Simulation summary

We ran DFT (LDA) on CdMgO4Zn2 (space group No. 156) and found that its hole effective mass (harmonic mean over directions) is 0.596 m_e.
When ordered MoS0.75Te1.25 (space group No. 8) (-3.6% uniaxial strain parallel to [010]) is calculated with r2SCAN+rVV10, the hole effective mass (harmonic mean over directions) is 1.103 m_e, the strain energy per atom is 15.00 meV per atom and the uniaxial stress (+ tensile, − compressive) is -6.087 GPa.